gas-phase reaction InMe2(NiPr2) → InMe2(NHiPr) + propene by PBE0-D3(BJ) (remark: not checked against measurements) -> reaction enthalpy at 298 K 73.5 kJ/mol, reaction entropy at 298 K and 1 bar 195 J/(mol K)
silyl-transfer reaction SiBr4 + SiH4 → SiH3SiBr3 + HBr in the gas phase by CCSD(T)//ωB97X-D3(BJ) (remark: not checked against measurements) -> reaction enthalpy at 298 K 73.0 kJ/mol
the gas-phase oxidative addition Ru(tmm)(CO)2 + CH4 → RuH(CH3)(tmm)(CO)2, tmm: trimethylenemethane by ωB97M-V//ωB97X-D3(BJ) (remark: this method missed its lab check on transition metals' reaction enthalpies; a species has a lower, rearranged form) -> reaction enthalpy at 298 K 190.9 kJ/mol, Gibbs energy of reaction at 100 °C and 1 bar 238.6 kJ/mol, Gibbs energy of reaction at 200 °C and 1 bar 251.4 kJ/mol, Gibbs energy of reaction at 300 °C and 1 bar 263.9 kJ/mol, Gibbs energy of reaction at 400 °C and 1 bar 276.1 kJ/mol
the gas-phase reaction YF3 + NH3 → YF2(NH2) + HF by PBE0-D3(BJ) (remark: not checked against measurements) -> reaction enthalpy at 298 K 123.5 kJ/mol, reaction entropy at 298 K and 1 bar 2 J/(mol K)
the gas-phase insertion SiHCl3 + SiF2 → SiHCl2SiClF2 by PW6B95-D3(BJ)//ωB97X-D3(BJ) -> reaction enthalpy at 298 K -124.5 kJ/mol
gas-phase reaction Ni(MeCp)2 + H2O → Ni(MeCp)(OH) + MeCpH by CCSD(T)//PBE0-D3(BJ) (remark: not checked against measurements; the program warned about an electronic state) -> reaction enthalpy at 298 K 123.4 kJ/mol
the gas-phase reaction Sb(OMe)3 + H2O → Sb(OH)(OMe)2 + MeOH by PBE0-D3(BJ) (remark: not checked against measurements) -> reaction enthalpy at 298 K -1.0 kJ/mol, reaction entropy at 298 K and 1 bar 18 J/(mol K)
the gas-phase reaction Ge2H6 → GeH(GeH3) + H2 by r²SCAN-D4//PBE0-D3(BJ) (remark: not checked against measurements) -> reaction enthalpy at 298 K 168.4 kJ/mol